monoclinic Ti3O3N2 (space group Cm, #8) by HSE06 → calculated E_gap 2.8 eV
monoclinic CaVF5 (space group P2_1/c, #14) by HSE06 → calculated E_gap 3.8 eV
orthorhombic KSrBi (space group Pnma, #62) by HSE06 → calculated E_gap 1.3 eV
trigonal Rb6Mn3Br14 (space group P3, #143) by HSE06 → calculated E_gap 0.6 eV
CsY(SO4)2 (space group P-3) by HSE06 → calculated E_gap 7.6 eV
V2FeRuAs2 (space group Pm) by HSE06 → calculated E_gap 1.2 eV
Na2Sm2Ti3O10 (space group I4/mmm) by HSE06 (remark: 4f levels left out) → calculated E_gap 3.6 eV
FeCo2 (space group P2/m) by HSE06 → calculated E_gap 0.0 eV
tetragonal Mn2VGa (space group P4/mmm, #123) by r2SCAN → calculated E_gap 0.0 eV
cubic Mn2TiSb (space group Fm-3m, #225) by r2SCAN → calculated E_gap 0.0 eV
tetragonal Nb4Rh5Zn (space group P4/mmm, #123) by r2SCAN → calculated E_gap 0.0 eV
LiAmTi2O6 (space group Pmc21) by r2SCAN → calculated E_gap 0.7 eV
triclinic C18H30N12NiO8S6 (space group P-1, #2) by HSE06 → calculated E_gap 3.5 eV
Mg4Ga5Al2 (space group P2/m) by r2SCAN → calculated E_gap 0.0 eV
hexagonal SrCu3Se3 (space group P6_3/m, #176) by HSE06 → calculated E_gap 0.0 eV
CuC6O6S2F4·6H2O (space group P-1) by r²SCAN+rVV10 → calculated E_gap 1.7 eV
Cs2CaPu3O12 (space group P-1) by HSE06 → calculated E_gap 2.5 eV
GdHgSbO (space group P4/nmm) by HSE06 → calculated E_gap 0.1 eV
tetragonal Sr6AgAl (space group I4/mmm, #139) by r2SCAN → calculated E_gap 0.0 eV
CsNiIrF6 (space group Imma) by r²SCAN+U → calculated E_gap 2.2 eV
monoclinic CsLiAs (space group C2/m, #12) by HSE06 → calculated E_gap 1.3 eV
triclinic C14H20O2 (space group P-1, #2) by r²SCAN+rVV10 → calculated E_gap 3.7 eV
tetragonal EuAu2AlSi (space group P4/nmm, #129) by r2SCAN → calculated E_gap 0.0 eV
monoclinic NaLa2PtO6 (space group P2_1/c, #14) by HSE06 → calculated E_gap 0.9 eV